VCr2Mn3 (space group P4/mmm), (110) surface, 9.9 Å film by PBEsol => average DOS within approximately ±0.2 eV of the Fermi level 1.101 states/eV per atom
tetragonal intermetallic MnFe2Pt (space group No. 139) by HSE12s (remark: not the ground state) => average DOS within approximately ±0.2 eV of the Fermi level 0.515 states/eV per atom, electron spin polarization in an energy window around EF -64.62 %, max. atomic spin moment ms 4.076 Bohr magnetons
rhombohedral intermetallic Ba3SrPt3(0001) surface (space group No. 148), 12.0 Å film by PBEsol => average DOS within approximately ±0.2 eV of the Fermi level 0.487 states/eV per atom
HfCo4As2 (space group P42/mnm), (100) surface, 7.0 Å film by HISS => average DOS within approximately ±0.2 eV of the Fermi level 0.209 states/eV per atom, electron spin polarization in an energy window around EF 1.76 %, max. atomic spin moment ms 2.087 Bohr magnetons
tetragonal intermetallic Co4NiAl5(110) surface (space group No. 123), 6.0 Å film by HSE06 => average DOS within approximately ±0.2 eV of the Fermi level 0.263 states/eV per atom
tetragonal intermetallic Sc5Co4Pd(110) surface (space group No. 123), 8.7 Å film by r2SCAN+rVV10 => average DOS within approximately ±0.2 eV of the Fermi level 0.835 states/eV per atom
hexagonal CoNiGe (cobalt nickel germanide) (space group No. 189), (10-10) facet, 17.1 Å film by PBEsol (remark: doubtful) => average DOS within approximately ±0.2 eV of the Fermi level 1.030 states/eV per atom, electron spin polarization in an energy window around EF -20.85 %, max. atomic spin moment ms 1.217 Bohr magnetons
HfZrSn (space group P4/nmm) by HSE03 => average DOS within approximately ±0.2 eV of the Fermi level 0.618 states/eV per atom
Pt2Ni3Al5 (space group P4/mmm), (101) surface, 8.7 Å film by r2SCAN => average DOS within approximately ±0.2 eV of the Fermi level 0.424 states/eV per atom
tetragonal MgLaRhSi2 (magnesium lanthanum rhodium silicide) (space group No. 119), (100) facet, 4.1 Å film by HISS => average DOS within approximately ±0.2 eV of the Fermi level 0.522 states/eV per atom
tetragonal intermetallic Nb2Ni(100) surface (space group No. 140), 12.3 Å film by HSEsol => average DOS within approximately ±0.2 eV of the Fermi level 0.801 states/eV per atom
tetragonal intermetallic Ti2MoAu(110) surface (space group No. 123), 9.1 Å film by r2SCAN+SOC => average DOS within approximately ±0.2 eV of the Fermi level 0.786 states/eV per atom
trigonal PdAuSb2 (palladium gold antimonide) (space group No. 164) by r2SCAN+SOC => average DOS within approximately ±0.2 eV of the Fermi level 0.405 states/eV per atom, Fermi-surface average of vF 7.595 10⁵ m/s
MgLaYAl (space group F-43m), (110) surface, 7.9 Å film by r2SCAN => average DOS within approximately ±0.2 eV of the Fermi level 0.782 states/eV per atom
HfTa2Te6 (space group C2/m), sheet, 1 layer by r2SCAN+D3(BJ) => average DOS within approximately ±0.2 eV of the Fermi level 0.606 states/eV per atom
tetragonal nickel monosilicide(101) surface (space group No. 123), 10.1 Å film by PBEsol => average DOS within approximately ±0.2 eV of the Fermi level 0.402 states/eV per atom
ZnInSn (space group F-43m), (110) surface, 18.6 Å film by r2SCAN+rVV10 => average DOS within approximately ±0.2 eV of the Fermi level 0.434 states/eV per atom
rhombohedral intermetallic FeCo2Ni (space group No. 160) by r2SCAN => average DOS within approximately ±0.2 eV of the Fermi level 0.734 states/eV per atom, Fermi-surface average of vF 3.775 10⁵ m/s, electron spin polarization in an energy window around EF -64.69 %, max. atomic spin moment ms 2.885 Bohr magnetons
orthorhombic Mg3MoN3 (magnesium molybdenum nitride) (space group No. 63), (001) facet, 6.7 Å film by r2SCAN => average DOS within approximately ±0.2 eV of the Fermi level 0.237 states/eV per atom
intermetallic PdAu2Cu2Zn2, (001)-cut slab, about 12 Å thick (on the ordered crystal's own axes), with Cd for the outermost Au by r2SCAN (remark: doubtful) => average DOS within approximately ±0.2 eV of the Fermi level 0.366 states/eV per atom
tetragonal Cd4SnS5 (cadmium tin sulfide) (space group No. 139) by rev-vdW-DF2 => average DOS within approximately ±0.2 eV of the Fermi level 0.104 states/eV per atom
Rh5Sn (space group Cmmm), (010) surface, 5.8 Å film by r2SCAN => average DOS within approximately ±0.2 eV of the Fermi level 1.411 states/eV per atom
intermetallic Pt2AuSn4, (0001)-cut slab, about 9 Å thick (on the ordered crystal's own axes), with Ge for the outermost Sn by HSE06 (remark: doubtful) => average DOS within approximately ±0.2 eV of the Fermi level 0.475 states/eV per atom
Ni3Fe (space group P63/mmc), (0001) surface, 8.0 Å film by r2SCAN => average DOS within approximately ±0.2 eV of the Fermi level 0.666 states/eV per atom, electron spin polarization in an energy window around EF -57.18 %, max. atomic spin moment ms 3.250 Bohr magnetons